Simulation summary

SrCo(PO$_4$)$_2$ (R-3) / r²SCAN+U / cell volume per atom: 11 A^3/atom
Hf$_6$MnSn$_2$ (P-62m) / DFT-r2SCAN / mean-field ordering temperature: 525 K / Weiss temperature θ$_W$: 525 K / magnon bandwidth: 215 meV
Au$_6$Ga$_2$Sb (C2/m) / DFT-r2SCAN / CIELAB lightness: 90 / CIE a*: 0.00 / color parameter b*: 4 / colour coordinate C* (CIELAB): 4
Ba$_2$Sr$_4$Sb$_3$F$_2$ (I4/mmm) / r²SCAN+rVV10 / 5p orbital population per Ba atom (occupied states): 6.0 / centre of gravity of the occupied Ba 5p states with respect to the Fermi energy: -15.05 eV / 5s orbital population per Sb atom (occupied states): 1.8 / centre of gravity of the occupied Sb 5s states with respect to the Fermi energy: -9.66 eV / 5p orbital population per Sb atom (occupied states): 4.9 / centre of gravity of the occupied Sb 5p states with respect to the Fermi energy: -2.84 eV
Na$_3$CmF$_8$ (I4/mmm) / DFT-r2SCAN / E$_{form}$: -3.0 eV per atom
NaC$_2$O$_3$N$_2$H$_3$ (P2$_1$/m) / DFT-r2SCAN / stiffness coefficient c$_{11}$: 58.6 GPa / stiffness coefficient c$_{12}$: 9.5 GPa / stiffness coefficient c$_{13}$: 36.1 GPa / stiffness coefficient c$_{22}$: 31.6 GPa / stiffness coefficient c$_{23}$: 12.4 GPa / stiffness coefficient c$_{33}$: 155 GPa
Tutton's salt (NH$_4$)$_2$Co(SO$_4$)$_2$·6H$_2$O / DFT-HSE06 / maximum absolute local magnetic moment on Co (atomic-sphere integration): 2.66 μ_B
NaH$_4$F$_5$ (I4$_1$/a) / DFT-r2SCAN / E$_{form}$: -2.0 eV per atom
NaCaSb (P-62m) / r²SCAN+rVV10 / average Bader charge of Na: 0.77 e / average Bader charge of Ca: 1.41 e / average Bader charge of Sb: -2.18 e
PbEuI$_4$ (C2/m) / r²SCAN+rVV10 / average Bader charge of Pb: 1.00 e / average Bader charge of Eu: 1.46 e / average Bader charge of I: -0.62 e
LaRuSn (Pnma) / DFT-r2SCAN / theoretical E$_g$^SOC: 0.00 eV
CaRhIrP$_2$ (C2/m) / DFT-r2SCAN / position of the reflectivity dip: 600 nm / reflectance at the dip: 39 %